Calculated properties

| Crystal | Space group | System | Method | Remark | Result |
|---|---|---|---|---|---|
| a-InGaZnO (In:Ga:Zn = 4:2:3) | - | O atom (bonded to 2 In and 1 Ga; 3.45 Å from the defect) at an O vacancy with one H 2.8 Å away (charge -1; as H on metal; the missing O was bonded to 3 In; the metals nearest to the vacant site are In at 1.9 Å, In at 2.0 Å, In at 2.5 Å, In at 3.1 Å and In at 3.2 Å) | HSE06 on r2SCAN geometries | such values missed their lab check; a learned potential made the glass; metals trap two of the electrons, and in HSE06 such forms are almost never as stable as charge +1 | ¹⁷O quadrupolar coupling constant C_Q 5.41 MHz |
| ferroelectric orthorhombic HfO2 | - | nearest-neighbor Sr_Hf–Ta_Hf pair, charge -2, spin 1/2, about C1 symmetry, nucleus: Hf with 7 O at 2.04 to 2.24 Å, 3.44 Å from the atom with the most spin | PBEsol on HSE06 geometries | the electron may be partly the host's own | local spin population from Voronoi analysis 0.014 electrons |
| (0001)-oriented beta-Si3N4 with surface concentrations of 6.0 NH2/nm2 and 6.0 NH/nm2 | - | reaction N-AlMe(NH2)* + NH3 → N-Al(NH2)2* + CH4 (co-reactant's ligand exchange; following N-H* + AlMe3 → N-AlMe2* + CH4 and then N-AlMe2* + NH3 → N-AlMe(NH2)* + CH4; the grafted Al is bonded to one N and two NH2 of the surface), 1.50 nm² cell | HSE06-D3(BJ)//r2SCAN+rVV10 | - | calculated thin-slab E_g including surface states prior to reaction 4.22 eV; E_HOMO (slab, vs. vacuum, before reaction) -5.14 eV; pre-reaction slab LUMO (vs. vacuum) -0.93 eV; calculated electronic gap of the thin slab model with its surface states following the reaction and release of any volatile product 4.19 eV; energy of the slab's highest occupied state with respect to vacuum after reaction and desorption of any gaseous byproduct -5.02 eV; slab ε_LUMO referenced to the vacuum level (after the step, any evolved gas removed) -0.83 eV |
| mono-H-terminated Ge(111), one H per top-layer Ge | - | etch step (*Ge)3GeBr + H2O(g) → (*Ge)2GeBr(OH) + *GeH (H2O breaking the Ge-Ge back bond), 1.25 nm² cell | ωB97M-V//r2SCAN+rVV10 | not checked against measurements | adsorption energy before reaction (negative if bound) -0.20 eV; E(product) − E(separated reactants) 0.90 eV |
| one V atom on free-standing monolayer h-BN with a 21.8° tilt boundary of pentagons and heptagons, with N-N bonds | - | - | r2SCAN+rVV10 | not checked against measurements | E_b for penetration through the sheet, from the most stable site 2.81 eV |
| (100) crystal plane of beta-phase ZrF4, as a surface | - | ligand transfer F* + SiCl(CH3)3 → Cl* + SiF(CH3)3, which hands Cl to a top Zr atom (originally bonded to 6 F), 1.54 nm² cell | ωB97M-V//r2SCAN+rVV10 | r2SCAN+rVV10 missed its lab check on barriers; a lower path may exist; a more strongly bound state lies off this path | overall activation barrier including product desorption (maximum energy increase from any state to a subsequent one) 1.02 eV |
| bare GaN(10-10) | - | F atom (bonded to W, and to Ga of the surface; F-W 2.07 Å, F-surface Ga 1.98 Å) of intact adsorbed WF6, coverage 1.01 per nm² | r2SCAN on r2SCAN+rVV10 geometries | partly dissociated, with a bond stretched by over 18% | ground-state Bader charge of F -0.72 e; Q_Bader of F (final state, incl. core-hole charge) -0.02 e; Bader electron gain ΔN of the adsorbate in response to core ionization (overestimates the transferred charge) 0.24 |
| a-InGaZnO (In:Ga:Zn = 3:1:1) | - | O atom (bonded to 2 In and 1 Ga; 2.53 Å from the defect) at an O vacancy holding one H (charge +1; as H on metal; the missing O was bonded to 2 In and 1 Ga; nearest metals Ga at 1.8 Å, In at 2.1 Å, In at 2.6 Å, In at 3.2 Å and In at 3.7 Å) | HSE06 on r2SCAN geometries | such values missed their lab check; a learned potential made the glass | ¹⁷O quadrupolar coupling constant C_Q 4.57 MHz |
| diffusion of O along the Σ11 (113)[1-10] symmetric tilt GB in fcc Al | - | - | GGA-PBEsol | the same calculation in r2SCAN missed its lab check | [1-10] diffusion activation energy, migration plus any defect formation 0.69 eV; [33-2] diffusion activation energy, migration plus any defect formation 0.88 eV; activation energy in the easiest direction minus the bulk value -0.35 eV; activation energy in the easiest direction minus the bulk value, plus the segregation energy -0.43 eV |
| ordered Sc0.125Al0.875N | Cm | K_Al, an ordered alloy, on the 2a site with 4 N neighbours at a mean 1.91 Å | r²SCAN | - | Q_Bader(K), q = -2 0.69 e |
| the reaction SiH2Cl2* → SiH2Cl* + Cl* on Ni-terminated δ-Ni2Si(100) (axes b < a < c) precovered with 2.9 PF3 per nm² | - | 1.05 nm² cell | r2SCAN+rVV10//rev-vdW-DF2 | not checked against measurements; the layer rearranges into a higher form than its reference, and a lower one may exist; it may split as it lands | reaction energy at infinite separation of the adsorbed species -0.67 eV |
| gas-phase Cu(acac)2···(CH3)2NNH2 reactant complex for protolysis to Cu(CH3N(CH3)NH)(acac) + acetylacetone | - | doublet; Hacac: acetylacetone (enol), acac: acetylacetonate | PBE0-D3(BJ)//ωB97X-D3(BJ) | not checked against measurements | ΔH(298 K) relative to separated reactants -52.3 kJ/mol |
| Ti_Al at the CSL interface between NiAl(110) and bilayer graphene | - | one solute atom per 1.04 nm², matched at 9:20 surface cells, rotated by 30°, graphene strained by 0.8% and -1.2% | r2SCAN+rVV10 | not checked against measurements; an idealized interface, with no sites tried inside the graphene | segregation energy at the most stable site, relative to a substitutional site in bulk NiAl (negative = favorable segregation) -0.18 eV |
| uncovered (111) face of platinum | - | In atom (in C2H6In; bonded to 2 C, and to 3 Pt of the surface) of the adsorbed product of the step InMe3 → InMe2* + Me*, coverage 0.94 per nm² | r2SCAN on r2SCAN+rVV10 geometries | the program warned about the relaxation's electronic state; the product may have lower forms | ground-state Bader charge of In 1.13 e; Q_Bader of In (final state, incl. core-hole charge) 1.36 e; Bader electron gain ΔN of the adsorbate in response to core ionization (overestimates the transferred charge) 0.72 |
| amorphous InGaO_x (In/Ga = 3/1) | - | O atom (bonded to 3 In and 1 Ga; 2.54 Å from the defect) at interstitial H (charge -1; as H on metal; nearest metals In at 1.8 Å, In at 2.3 Å, Ga at 2.4 Å, Ga at 2.6 Å and Ga at 2.9 Å) | LAK on r2SCAN geometries | such values missed their lab check; a learned potential made the glass; it may ionize in a larger cell; usually not the lowest form at this charge | ¹⁷O quadrupolar coupling constant C_Q 3.41 MHz |
| a shorted capacitor of polar (Pca21) ZrO2 (001) between W(110) electrodes | - | 8 cation planes thick, bcc W strained to fit the film, abrupt single-domain model, polarization counted from cubic fluorite, with 1/2 O added for each outermost cation at its top interface, at the bottom electrode | r2SCAN+rVV10 | this method missed its lab check; includes any change in the interface's bonding | Δφ_Bn on switching P from pointing toward the electrode to pointing away from it -0.39 eV; effective electrode screening length (λ_eff) -0.031 Å |
| near-interface copper interstitial in SiO2/Si(001) model 2 | - | 2.7 Å into the Si from interface 1, bonded to 1 O + 6 Si at charge +1, bonded to 1 O + 1 Si at charge -1 | HSE | one site in one model; a metastable level; includes a wider rearrangement of the stack; its depth differs with its charge; includes rebonding | vertical transition level relative to the Si valence band maximum, q = -1 → 0 0.02 eV; Franck-Condon relaxation energy in charge state 0 after the vertical transition from -1 0.78 eV; 1D configuration coordinate offset ΔQ, charge states 0/-1 23.4 amu^½ Å |
| amorphous Ga-Zn oxide (Ga:Zn = 1:5) | - | O atom (neighbours Ga at 1.90 Å (which has 4 O), Zn at 2.00 Å (4 O), Zn at 2.03 Å (4 O), Zn at 2.12 Å (4 O)), defect-free, quenched sample 5, 1 eV broadening, energy scale calibrated to ZnO's measured peak | LAK with a full core hole on r2SCAN geometries | not checked against measurements; a learned potential made the glass | σ_peak (O K-edge absorption, 1st of 2 peaks) 1.38 Mb; O K-edge absorption cross section at the 2nd of 2 peaks 0.48 Mb |
| thermal ALD of Ni on an Ni(111) substrate with sequential NiCp(NO) and N2O exposures, NiCp(NO) first | - | doses: 10 Pa for 2 s then 100 Pa for 10 s, with 5 s purges | a mean-field microkinetic model on r2SCAN+rVV10//rev-vdW-DF2 (worse than guessing on published processes) | this model missed its lab check; the model has no sink for the precursor's carbon, so any that stays limits growth; self-limited growth | net GPC (Ni, 400 °C) 4.6 atoms/nm² |
| clean β-Ga2O3(010) surface | - | C atom (bonded to O and 2 C, and to O of the surface) of intact adsorbed hexafluoroacetylacetone (enol), coverage 0.73 per nm² | r2SCAN+rVV10 | the surface is metastable, as it has a lower form; at best metastable, as a reacted form is lower; a bond of the surface opens | bond length d(C-O) 1.43 Å; shortest C–C bond length 1.51 Å; maximum C–C bond length 1.55 Å; C–O bond length to the surface 1.38 Å; height above the topmost non-hydrogen atom of the adsorbate-free surface 1.6 Å |
| the gas-phase insertion SiH(CH3)3 + SiF2 → CH3SiH(CH3)SiF2CH3 | - | - | ωB97X-D3(BJ) | - | d(Si–C) of the broken bond in the product 3.58 Å; Si–C Mayer bond order in the product (broken bond) 0.00; Si-Si distance (new bond in the product) 2.33 Å; Si-Si Mayer bond order (new bond in the product) 0.92; d(Si–C) of the new bond in the product 1.85 Å; Si–C Mayer bond order in the product (new bond) 1.14 |
| near-interface C dangling bond (three C–Si back bonds) in model 2 of polar-face 4H-SiC/SiO2 after F addition | - | 0.9 Å into the 4H-SiC from interface 2, the C face, (000-1), of 4H-SiC against SiO2 | r²SCAN | one site in one model; the site was built around H, so may be tight; a lower structure may be missing; not checked against measurements | energy released on binding a free F atom, with the defect in charge state 0 both before and after 3.60 eV; F binding energy E_b (vs. free atom, positive = bound, E_F at the 4H-SiC VBM) 3.60 eV; fluorine binding energy referenced to the isolated atom (Fermi energy at the center of the 4H-SiC bandgap, positive if favorable) 3.60 eV; E_b vs. free F atom (E_F = E_c of 4H-SiC, > 0 if bound) 2.32 eV |
| single Cl atom on freestanding graphene with one N-substituted nanopore (six-carbon ring removed, all 6 rim C atoms replaced) | - | - | HSE06-D3(BJ) on r2SCAN+rVV10 geometries | r2SCAN+rVV10 missed the one such barrier measured; partly strain, at r2SCAN+rVV10's lattice constant | penetration TS energy referenced to an adatom on the defect-free sheet 0.83 eV |
| glassy GeSe2 | - | one Ne atom, at one cell's bottleneck, centred 2.62 Å from the nearest atom of the undisturbed glass, closest contact Ne to Se 2.84 Å, at the transition state | r2SCAN+rVV10 | a learned potential made the glass | ω_harm of the guest (highest mode, fixed host) 190 cm⁻¹; 2nd highest harmonic vibrational wavenumber of the guest in the rigid glass 130 cm⁻¹ |